Simulation summary

Formula, Functional, Remark, Result
step in which adsorbed HfNF3 and adsorbed H react to give adsorbed HfNF2 and adsorbed HF on Hf/N-terminated HfN(100), harmonic transition-state theory on r2SCAN+rVV10//rev-vdW-DF2, the same calculation in rev-vdW-DF2 missed its lab check on barriers; a much lower path may exist; the saddle is mainly another motion than the bond's breaking; a reactant or product has no intact minimum, "log10 of the forward rate constant in s⁻¹ (200 °C, per site at unit coverages) -26.9; log10 of the forward rate constant in s⁻¹ (300 °C, per site at unit coverages) -19.7; log10 of the forward rate constant in s⁻¹ (400 °C, per site at unit coverages) -14.6"
"SiBr3CH3* → SiBr3* + CH3* on the Si/Ti-terminated C54-TiSi2(131) surface, indexed with a < b < c", harmonic transition-state theory on r2SCAN+rVV10//rev-vdW-DF2, "the same calculation in rev-vdW-DF2 missed its lab check on barriers; only an estimate, as no saddle converged; further bonds break past the saddle", "log10 of the forward rate constant in s⁻¹ (200 °C) 3.2; log10 of the forward rate constant in s⁻¹ (300 °C) 4.7; log10 of the forward rate constant in s⁻¹ (400 °C) 5.8; log10 of the backward rate constant in s⁻¹ (300 °C, per site at unit coverages) -5.0; log10 of the reaction probability per collision from the gas (300 °C) -2.0"